Calculated properties

With MACE-MPA-0+D3(BJ) (machine-learned potential), we obtain for InGa3Se2S2 [P3m1] (under uniaxial strain of +3% in the [1-100] direction) (remark: without LO-TO splitting) a highest optical phonon frequency at Γ of 304 cm^-1.